Calculated properties

Compound; Space group; Case; Method; Result
LaNi2Ag3; P6/mmm; -; r²SCAN; "interband ε2 (0.5 eV) 122; interband ε2 (0.75 eV) 72; interband ε2 (1 eV) 40; interband ε2 (1.25 eV) 28; interband ε2 (1.5 eV) 20; interband ε2 (2 eV) 17"
Sr2Au3SnGe4; No. 115; 119Sn Mössbauer spectrum; r²SCAN; "isomer shift against CaSnO3 or SnO2 (Sn) 2.37 mm/s; quadrupole splitting (Sn) 1.38 mm/s; field gradient Vzz (Sn) -16.7 ×10²¹ V/m²; field gradient's asymmetry (Sn) 0.00"
NaAgFeBr5; No. 15; -; r2SCAN+U+rVV10 shifted to the HSE06 gap; "refractive index at long wavelengths 2.10; electronic permittivity 4.39; refractive index at 589 nm 2.06; birefringence at long wavelengths 0.124; birefringence at 589 nm 0.086; onset of direct absorption at 1 per μm 1.61 eV"
Pb2FePaO8; No. 65; -; r²SCAN; mean electron mass 0.64 m_e